monoclinic KLaSiSe4 (P21) by r2SCAN+rVV10 and r2SCAN (remark: signs depend on the cell's orientation) -> piezoelectric stress coefficient (e14) 0.00 C/m², piezoelectric stress coefficient (e16) -0.02 C/m², piezoelectric stress coefficient (e21) 0.15 C/m², piezoelectric stress coefficient (e22) 0.75 C/m², piezoelectric stress coefficient (e23) -0.06 C/m², piezoelectric stress coefficient (e25) -0.02 C/m²
Fe6Ga5 (C2/m) by DFT-r2SCAN -> mean on site force constant (Fe) 137 N/m, mean on site force constant (Ga) 125 N/m
monoclinic CrP2 (C2/m) by HSE06 + spin-orbit coupling -> undoped Seebeck coefficient (best conducting, 300 K) 22 μV/K, undoped Seebeck coefficient (best conducting, 600 K) 36 μV/K, undoped Seebeck coefficient (best conducting, 900 K) 41 μV/K, undoped Seebeck coefficient (second, 300 K) 16 μV/K, undoped Seebeck coefficient (second, 600 K) 25 μV/K, undoped Seebeck coefficient (second, 900 K) 28 μV/K
chalcopyrite CdSiP2, holes by PBEsol on HSE06 bands + spin-orbit coupling (remark: The power factor isn't converged with the carriers' mesh of wavevectors) -> highest phonon energy 62 meV